Simulation summary

## FeAl(110) surface [Pm-3m], 4.0 Å film
DFT (PBE) results
WF: 4.4 eV

## ZrCo₂Si₂(100) surface [I4/mmm], 3.7 Å film
DFT-LDA results
WF: 4.9 eV

## TiGeSi(100) surface [Fdd2], 3.7 Å film
PW91 results
WF: 4.0 eV

## zirconium dioxide, slab cut parallel to the (100) plane, about 7 Å thick, with Se for the outermost O
r2SCAN meta-GGA results
remark: doubtful
WF: 4.2 eV

## Sb₄As₃Br₃ [C2/m], isolated sheet, 1 layer
DFT-LDA results
WF: 5.2 eV

## rocksalt indium(III) nitride(001) surface, 18.6 Å film
DFT (PBEsol) results
remark: doubtful
WF: 4.3 eV

## Zr₃CN₂(001) surface [I4/mmm], 14.0 Å film
DFT (PBE) results
WF: 2.5 eV

## Ni₃Pd₂(001) surface [C2/m], 16.4 Å film
DFT (PBEsol) results
WF: 4.6 eV